First-principles data

- TaPtAl (F-43m): PBEsol on HSE06 bands + SOC electron mobility at 300 K (mean over directions) 1023 cm²/(V s), hole mobility at 300 K (mean over directions) 275.3 cm²/(V s)
- Sn4S3Se (Pmmm): PET-OMat-S (machine-learned potential) formation energy -0.42 eV per atom
- ReVS3Se (P3m1): HSE06+D3(BJ) density of states within about 0.2 eV of the Fermi level 0.507 states/eV per atom
- Hg2Cd4SeTe5 (P3m1): GGA-PBEsol formation energy -0.31 eV per atom